Computed values

Calculations on the reaction F(g) → F(surface) on F-adsorbed AlN(10-10) (θ = 19.4 F/nm², initially adsorbate-free surface) (0.93 nm² cell) with rev-vdW-DF2//r2SCAN+rVV10 (remark: not checked against measurements; a rebuilt layer, which a real surface needn't reach) yield an average reaction energy from zero to this coverage of -4.89 eV.
Calculations on the reaction OH(surface) + 1/2 F2(g) → F(surface) + 1/2 O2(g) + 1/2 H2(g) on Si(100)-(2×1) with one OH and one H on each dimer, all OH on the same side of the dimer row, after replacing 3.4 OH per nm² by F (1.18 nm² cell) with HSE06//r2SCAN+rVV10 (remark: r2SCAN+rVV10 missed its lab check on metals) yield an average reaction energy from zero to this coverage of -0.66 eV.
With HSE06//r2SCAN+rVV10, we obtain for the reaction 1/2 F2(g) → F(surface) on F-adsorbed InP(110) (θ = 20.4 F/nm², initially adsorbate-free surface) (1.47 nm² cell) (remark: r2SCAN+rVV10 missed its lab check on metals; a rebuilt layer, which a real surface needn't reach) an average reaction energy from zero to this coverage of -3.32 eV and a mean energy change of the reaction on going from 16.3 nm⁻² to this coverage of -3.29 eV.
With RPBE//r2SCAN+rVV10, we obtain for the reaction S(surface) + 1/2 F2(g) → F(surface) + 1/2 S2(g) on monolayer MoS2, after replacing 2.9 S per nm² by F (1.40 nm² cell) (remark: not checked against measurements) an average reaction energy from zero to this coverage of -0.07 eV.
Calculations on the reaction O(surface) + F2(g) → 2 F(surface) + 1/2 O2(g) on initially adsorbate-free β-Ga2O3(010) surface in a rearranged configuration, with O atoms replaced at an areal density of 0.7 nm⁻², each by 2 F (1.37 nm² cell) with HSE06//r2SCAN+rVV10 (remark: not checked against measurements; a rebuilt layer, which a real surface needn't reach) yield an average reaction energy from zero to this coverage of -5.42 eV.
Calculations on the reaction F(g) → F(surface) on F/diamond(100), coverage 23.7 F nm⁻², adsorbed on the clean 2×1 reconstruction with symmetric dimers (1.01 nm² cell) with HSE06//r2SCAN+rVV10 (remark: r2SCAN+rVV10 missed its lab check on metals; a rebuilt layer, which a real surface needn't reach; r2SCAN+rVV10's magnetism here may be an artefact) yield an average reaction energy from zero to this coverage of -3.80 eV.
With r2SCAN+rVV10, we obtain for the reaction OH(surface) + HCl(g) → Cl(surface) + H2O(g) on β-Si3N4(0001) with 6.0 OH and 6.0 NH per nm², after replacing 2.0 OH per nm² by Cl (1.50 nm² cell) (remark: not checked against measurements; the starting surface has a lower form) an average reaction energy from zero to this coverage of 0.26 eV and a mean energy change of the reaction on going from 0.7 nm⁻² to this coverage of 0.23 eV.
With RPBE//r2SCAN+rVV10, we obtain for the reaction HF(g) → HF(surface, split or whole) on hydroxylated anatase TiO2(001), with 4.7 terminal OH per nm², after adsorbing 6.2 HF per nm² (1.28 nm² cell) (remark: not checked against measurements; a rebuilt layer, which a real surface needn't reach) an average reaction energy from zero to this coverage of -0.66 eV and a mean energy change of the reaction on going from 4.7 nm⁻² to this coverage of -0.47 eV.